Simulation summary

## product complex of the gas-phase silylation Ru(CH2CHCH2)2(cod) + SiH4 → Ru(CH2CHCH2)(SiH3)(cod) + CH3CHCH2, singlet; cod: 1,5-cyclooctadiene
ωB97X-D3(BJ) results
molar entropy at 298 K and 1 bar referenced to the isolated reactants: -143.5 J/(mol K)
C···Si separation in the shorter of the additional bonds joining the reactants: 2.64 Å
Mayer bond order of the shorter additional C-Si bond between the two reactants: 0.20
d(C–Si) of the longer extra bond linking the two reactants: 2.70 Å
bond order (Mayer) of the longer extra carbon–silicon bond joining the two reactants: 0.14
sum of Hirshfeld atomic charges Σq over the fragment from reactant 1: 0.14 e

## elementary step Si3H8(ads) + Cl(ads) → SiH3SiH2SiH2(ads) + HCl(ads) on C54-TiSi2(131) (Si/Ti termination, axes a < b < c)
r2SCAN+rVV10//rev-vdW-DF2 results
remark: the same calculation in rev-vdW-DF2 missed its lab check; close to its periodic image, so may depend on the cell's size; a reactant or product has no intact minimum
ETS − EIS, with the reactants adsorbed separately as the initial state: 2.26 eV

## monoclinic (P21/c) HfO2 with Y on 6.25% of the cation sites and Nb on 6.25% of the cation sites, clamped to the polar phase's (001) plane at 0% biaxial strain, in its own lowest orientation, one quasi-random Hf28Y2Nb2O64 cell
r2SCAN+rVV10 results
remark: not checked against measurements
ΔE vs. polar Pca21 film: -31.0 meV per formula unit

## In dangling bond (backed by two As and two O) with Si in place of the In near the interface of Al2O3 on In-terminated InAs(001), 1.0 Å inside InAs from interface 1, the cation-terminated top InAs (001) surface capped by Al2O3
hybrid DFT (HSE06) results
remark: one site in one model; a hybrid's energy for a metal is a doubtful reference; not checked against measurements
passivation reaction energy (negative if exothermic) exchanging atoms with Si and tetragonal In (Fermi level at mid-gap of InAs): -0.03 eV

## 3C-silicon carbide in F-43m, aluminum–boron defect pair (Al_Si–B_Si), 3C polytype, charge -1, Cs symmetry, atom: the defect's B, with 4 C as neighbours
DFT (r2SCAN) results
maximum eigenvalue of the atom's 3×3 on-site Hessian block (all other atoms frozen): 16.5 eV/Å²
on-site force constant along the intermediate principal axis (all other atoms fixed): 15.7 eV/Å²
on-site force constant along the softest direction (all other atoms fixed): 6.95 eV/Å²

## the gas-phase dissociative electron attachment e⁻ + W(CO)4(PMe3) → W(CO)3(PMe3)⁻ + CO
B2GP-PLYP-D3(BJ)//ωB97X-D3(BJ) results
remark: not checked against measurements
0 K thermochemical threshold energy: 0.71 eV

## the reaction CH3OH* → CH3O* + H* on Ru(0001) precovered with 1.9 (Cp) per nm², 1.59 nm² cell
harmonic transition-state theory on optB88-vdW//rev-vdW-DF2 results
remark: the same calculation in rev-vdW-DF2 missed its lab check on clean surfaces' barriers
log10 of the forward rate constant in s⁻¹ at 200 °C: 9.2
log10 of the forward rate constant in s⁻¹ at 300 °C: 9.8
log10 of the forward rate constant in s⁻¹ at 400 °C: 10.2
log10(k_rev/s⁻¹) at 300 °C, per site at unit coverages: 3.6

## HfO2 in Pca21, Si on Hf's site next to Sr on Hf's site, charge -2, C1 symmetry, local vibrational mode: the 3rd highest of 3, mainly a stretch of O-Si
DFT (r2SCAN) results
remark: its lab check passed, but had no case like this; may lie within the host's longitudinal optical band
wave number within the harmonic approximation: 818 cm⁻¹
harmonic vibrational frequency with silicon-30 substituted for the defect's silicon-28 atom: 812 cm⁻¹

## amorphous In-Ga-Zn-O (In:Ga:Zn = 3:1:1), Zn atom (bonded to 4 O; 3.77 Å from the defect) at an O vacancy holding two H (charge +2; as one H on metal and a hydroxyl; the missing O was bonded to 1 In and 2 Ga; nearest metals Ga at 1.9 Å, Ga at 2.2 Å, In at 2.8 Å, In at 3.4 Å and In at 3.5 Å)
DFT (r2SCAN) results
remark: not checked against measurements; a learned potential made the glass; without the cell's charged background, about 0.2 eV higher per unit of positive charge; with the core hole its sign may differ
Zn 1s BE shift (initial state only) vs. mean Zn BE of the defect-free film: -0.20 eV
initial-state contribution to the Zn 1s binding energy shift, referenced to the same atom with no defect present: 0.05 eV

## nickel monoaluminide (NiAl) in Pm-3m, pure shear stress on the (112) plane in the [11-1] direction
DFT-PBEsol results
remark: not checked against measurements; in r2SCAN an instability sets in before the peak
engineering shear strain at peak shear stress: 28 %

## SiHF3* → SiHF2* + F* on the Mo/Si-terminated (110) surface of tetragonal MoSi2
harmonic transition-state theory on r2SCAN+rVV10//rev-vdW-DF2 results
remark: the same calculation in rev-vdW-DF2 missed its lab check on barriers; it probably has a faster way to split
log10 of the forward rate constant in s⁻¹ at 200 °C: -0.2
log10 of the forward rate constant in s⁻¹ at 300 °C: 2.0
log10 of the forward rate constant in s⁻¹ at 400 °C: 3.6
log10(k_rev/s⁻¹) at 300 °C, per site at unit coverages: 7.1
log₁₀ of the surface reaction probability per collision from the gas phase at 300 °C: -3.7

## a-InGaZnO4 (cooling rate 270 K/ps), O atom (bonded to 1 Ga and 3 Zn; 2.98 Å from the defect) at interstitial H (charge -1; as a hydroxyl; nearest metals Zn at 2.3 Å, Zn at 2.4 Å, In at 3.0 Å, Ga at 3.0 Å and In at 3.0 Å)
DFT (r2SCAN) results
remark: not checked against measurements; a learned potential made the glass; metals trap two of the electrons, and in HSE06 such forms are almost never as stable as charge +1; without the cell's charged background, about 0.2 eV higher per unit of positive charge; with the core hole its sign may differ
O 1s BE shift (initial state only) vs. mean O BE of the defect-free film: -0.21 eV
initial-state contribution to the O 1s binding energy shift, referenced to the same atom with no defect present: -0.12 eV

## gaseous V(CF3)Cl3, name: trichloro(trifluoromethyl)vanadium
G0W0@ωB97X-D3(BJ)//ωB97X-D3(BJ) results
remark: not checked against measurements
ionization energy of occupied level 1, counted from the highest, degenerate levels grouped: 10.2 eV
ionization energy of occupied level 2, counted from the highest, degenerate levels grouped: 11.8 eV
ionization energy of occupied level 3, counted from the highest, degenerate levels grouped: 12.1 eV
ionization energy of occupied level 4, counted from the highest, degenerate levels grouped: 12.6 eV
ionization energy of occupied level 5, counted from the highest, degenerate levels grouped: 12.9 eV
ionization energy of occupied level 6, counted from the highest, degenerate levels grouped: 13.1 eV

## a-In-Zn-O (cation ratio In:Zn = 5:1), O atom (bonded to 3 In; to 4 In without the defect; 1.37 Å from the defect) at interstitial H (charge -1; as a hydroxyl; nearest metals Zn at 2.4 Å, In at 2.6 Å, In at 2.6 Å, In at 2.7 Å and In at 2.9 Å)
DFT (r2SCAN) results
remark: such values missed their lab check; a learned potential made the glass; metals trap two of the electrons, and in HSE06 such forms are almost never as stable as charge +1; includes a lasting rearrangement of the glass
nuclear quadrupole coupling constant C_Q of ¹⁷O: 3.60 MHz
asymmetry parameter of the nuclear quadrupole interaction: 0.57

## rhodium metal (Rh) in Fm-3m, pure shear stress on the (110) plane in the [1-10] direction
DFT (r2SCAN) results
remark: run without spin, though a magnetic state lies lower at the highest stress
deformation energy (1.4% strain in shear): 1.1 meV atom⁻¹
deformation energy (3.5% strain in shear): 6.6 meV atom⁻¹
deformation energy (7% strain in shear): 26.0 meV atom⁻¹
deformation energy (10.5% strain in shear): 57.3 meV atom⁻¹
deformation energy (14% strain in shear): 99.3 meV atom⁻¹

## titanium aluminide (TiAl) in P4/mmm, Ar bound to the Ti vacancy, Ar in V_Ti (4 Ti, 8 Al nearby), solution energy with vacancy formation, μ_Ar = Ar gas, μ_Ti = elemental Ti
r2SCAN+rVV10 on rescaled r2SCAN geometries results
remark: not checked against measurements; run without spin, though r2SCAN would give the crystal moments
heat of solution without zero-point correction: 6.26 eV
solution energy including r2SCAN zero-point energy: 6.29 eV

## clean MgO(100), ligand transfer O* + NbCl5 → O-NbCl4* + Cl*, which hands Cl to a top Mg atom (originally bonded to 5 O), lateral cell area of 1.41 nm²
r2SCAN+rVV10 results
ZPE correction to the adsorption energy before reaction: 0.01 eV

## the reactant complex of the gas-phase ligand exchange Pt(CH3)3Cp + AlCl3 → Pt(CH3)3Cl + AlCpCl2, singlet
PW6B95-D3(BJ)//ωB97X-D3(BJ) results
remark: not checked against measurements
ΔH_298 with respect to the isolated reactants: -68.7 kJ/mol

## diamond cubic Si in Fd-3m, Au on Si's site next to N on Si's site, in its lowest form at each charge
hybrid DFT (HSE06) results
remark: the spin is unsure
formation energy relative to the unstrained crystal at -1.5% hydrostatic volume strain, defect charge 0: -174 meV
formation energy relative to the unstrained crystal at +1.5% hydrostatic volume strain, defect charge 0: 157 meV
ΔEf at -2% biaxial strain in the (001) plane, lowest-energy defect orientation, q = 0: -332 meV
ΔEf at +2% biaxial strain in the (001) plane, lowest-energy defect orientation, q = 0: 229 meV
ΔE_form (-1% strain, uniaxial stress ∥ [110], q = 0, most stable orientation): -118 meV
ΔE_form (+1% strain, uniaxial stress ∥ [110], q = 0, most stable orientation): 9 meV

## tantalum (Ta) in P42/mnm, neutral single vacancy, minimum-energy site among the crystallographically distinct Ta positions
RPBE on rescaled r2SCAN geometries results
remark: not checked against measurements
formation energy E_f: 2.98 eV
experimental value: Ta (Im-3m): vacancy formation energy 2.8 eV (monovacancy formation enthalpy, positron annihilation)

## α-cristobalite SiO2(101) with 4.9 single silanols per nm², band of the antisymmetric Si-C stretch of CH3 bonded to Si (mixed with the rock of CH3 bonded to Si; one mode per cell) at the reacting site before the step O-SiMe3* + ZnEt2 → O-ZnEt* + SiMe3Et (earlier: SiMe3(NMe2) binds at O-H and loses NMe2 as HNMe2), 1.6 nm² cell
DFT-PBEsol results
avg. bond length (stretching bonds): 1.865 Å

## tantalum carbide (TaC) in Fm-3m, migration of the indium interstitial
DFT (r2SCAN) results
QB(In, TS) from Bader charge analysis: 0.79 e
local magnetic moment on In in the transition state: 0 μB
V_rel (saddle point): 30.6 Å3
minimum In-C distance at the transition state: 1.97 Å
minimum In-Ta distance at the transition state: 2.35 Å

## a-In-Ga-O (cation ratio In:Ga = 3:1), In atom (bonded to 6 O at 2.14 to 2.32 Å), melt-quench model no. 6, without defects
LAK on r2SCAN geometries results
remark: such values missed their lab check, which had only other elements; a learned potential made the glass
¹¹⁵In NMR quadrupolar coupling parameter C_Q: 126 MHz

## zirconium (Zr) in P63/mmc, C bound to a monovacancy, C 6-fold coordinated to Zr, vacancy creation included, relative to C in diamond
RPBE on rescaled r2SCAN geometries results
remark: not checked against measurements; a site further from the vacancy may bind it more
heat of solution without zero-point correction: 0.33 eV